First-principles data

Compound, Case, Functional, Remark, Result
non-crystalline TiO2 with 4.1 surface OH groups per square nanometer, "reaction MoO2Br2 → MoO2Br* + Br*, in-plane cell area 1.46 nm²", ωB97M-V//r2SCAN+rVV10, not checked against measurements; one patch of a glass that a learned potential made, "reaction energy with the products still adsorbed, referenced to the separated reactants -1.20 eV"
"borophosphosilicate glass (Si28B6P4O75, B:P:Si = 3:2:14)", "reaction B-O + NH3 → B-NH2 + H-O of one molecule with one B-O bond, one typical scissile bond of 1.35 Å, first coordination shell of the attacked B: 3 O, of the leaving O: 1 B and 1 Si subtending 149°", r2SCAN+rVV10, this method missed its lab check on reaction energies; the glass is a bond-switching model, product-state energy with the free molecule plus empty glass as the zero of energy (negative = more stable) 0.14 eV
the reaction SiCl2N(CH3)2* → SiClN(CH3)2* + Cl* on Si-terminated hexagonal MoSi2(10-11), -, RPBE//rev-vdW-DF2, not checked against measurements, "surface reaction energy ΔE, each adsorbate in its own cell -0.46 eV"
bare TiN(100) surface, "reaction Mo(NMe2)4 → C8H23MoN4* + H* (by C-H scission, on the surface's metal atoms; Mo(NMe2)4 = tetrakis(dimethylamido)molybdenum) at a full inhibitor layer of aniline (bound by aniline → C6H6N* + ½ H2; 4.5 per nm²), less one molecule per cell,, in-plane cell area 1.78 nm²", r2SCAN+rVV10, not checked against measurements; other bonds change too, "reaction energy with the products still adsorbed, referenced to the separated reactants 0.34 eV"